First-principles data

* LaHfSbO6 in P312: LAK hole mass (harmonic mean over directions) 3.425 m_e, median energy of the optical transitions 9.573 eV
* Zr4N2O5 in I4cm: DFT-r2SCAN lowest optical phonon at the zone centre (negative if imaginary) 129.2 cm⁻¹
* Co2Ru3 in I4/mmm, ε_[001] = -1.2%, uniaxial: DFT-PBEsol mean transverse strain 0.422 %
* Ga2Al2NAs3 in P3m1: mBJ (remark: doubtful: the gap is so narrow that the bands may be crossed or inverted) theoretical smallest direct gap 0.043 eV
* Ni5PtCo in R3m: DFT-r2SCAN formation energy 0.04 eV/atom
* Ga5InTe3Se3 in Cm, biaxially strained by +1% in the (001) plane: rev-vdW-DF2 electron effective mass 0.15 m_e
* LaBaNaBr6 in P3, biaxially strained by +0.5% in the (0001) plane: DFT-HSE06 (remark: doubtful: the differences between the cells may be largely numerical noise or rounding) electron effective mass 1.29 m_e
* Zn2V3 in I4/mmm, ε_[110] = +0.5%, uniaxial: DFT-r2SCAN density of states within about 0.2 eV of the Fermi level 0.639 states/eV per atom, energy relative to the unstrained cell -0.004 meV/atom, uniaxial stress, positive in tension -0.169 GPa
* Ir8Zr in I4/mmm: PBEsol+SOC theoretical band gap 0.00 eV
* Au6NiCoMn in Cm: PBEsol+DMFT largest lasting moment of a d shell in the paramagnet 3.939 μB, largest instantaneous moment of a d shell 4.023 μB
* GaHf2N in P63/mmc: PET-OMat-S (machine-learned potential) shear modulus (Hill average) 94.43 GPa, Young's modulus (Hill average) 235.4 GPa, elastic constant C11 272.4 GPa, elastic constant C12 85.03 GPa, elastic constant C13 107.5 GPa, elastic constant C33 248.1 GPa
* YAgPo2 in R-3m: TM volume 30.3 Å³/atom
* Al2MgGeN4 in I-42m: DFT-PBEsol (remark: without LO-TO splitting) highest zone-center phonon 725 cm-1
* NiZr3O in Cmcm, [100] axis strained by +1%, remaining dimensions unchanged: DFT-r2SCAN density of states within about 0.2 eV of the Fermi level 0.674 states/eV per atom, energy relative to the unstrained cell 1.339 meV/atom, uniaxial stress, positive in tension 2.771 GPa
* cerium disilicide (CeSi2) in I41/amd: DFT-PBEsol (remark: doubtful: the average over energy may be far from the value at the Fermi level itself, and can even change the other way) density of states within about 0.4 eV of the Fermi level 2.000 states/eV per atom
* delafossite cuprous aluminate in R-3m, ε_[1-100] = +1%, uniaxial: PET-OMAD-S+D3(BJ) (machine-learned potential) energy relative to the unstrained cell 0.842 meV/atom, uniaxial stress, positive in tension 2.722 GPa
* RhIrTa6 in Pm-3: MACE-MPA-0 (machine-learned potential) (remark: without LO-TO splitting) highest zone-center phonon 194 cm-1
* Ti2ZrN3 in I4/mmm, ε_[110] = -0.75%, uniaxial: DFT-r2SCAN mean transverse strain 0.163 %
* Cd6SeTe5 in P3m1: MACE-MPA-0 (machine-learned potential) formation energy -0.51 eV/atom
* Al2Ni2PtCu in Amm2, [001] axis strained by +1.6%, remaining dimensions unchanged: PET-OMat-S (machine-learned potential) energy relative to the unstrained cell 2.079 meV/atom, uniaxial stress, positive in tension 3.247 GPa
* VNb2TaO10 in Cm, at 8 GPa: r²SCAN0 theoretical band gap 3.76 eV
* C3H5NS2 in P-1, at 6 GPa: PBE0 theoretical smallest direct gap 4.106 eV
* Ni3CuHf4Ge8 in I-42m: PET-OMat-S (machine-learned potential) formation energy -0.49 eV/atom
* Ni2Cu7Sn3 in Imm2: optB86b-vdW density of states within about 0.4 eV of the Fermi level 0.360 states/eV per atom